DFT results

Crystal, Space group, Method, Mean atomic volume [Å^3/atom]
C8H12S4, P-1, HSE06+D3, 11.4
intermetallic SrCaAu2In8, "Pmm2, No. 25", PET-OMat-S (machine-learned potential), 26.6